stepped Rh(211) with one Rh atom at a depth of 0.7 Å replaced by Pd by rev-vdW-DF2 -> Pd z-coordinate relative to the top atoms of the clean slab (positive towards vacuum) -0.59 Å, Pd off-centering distance 0.13 Å, distance between Pd and the closest Rh atom 2.67 Å, Bader charge on Pd -0.10 e, Δr_max (host atoms) 0.04 Å
Pd in place of one Ta atom 4.6 Å below the Ta(110) surface by rev-vdW-DF2 -> Pd z-coordinate relative to the top atoms of the clean slab (positive towards vacuum) -4.60 Å, Pd off-centering distance 0.02 Å, distance between Pd and the closest Ta atom 2.86 Å, Bader charge on Pd -1.19 e, Δr_max (host atoms) 0.05 Å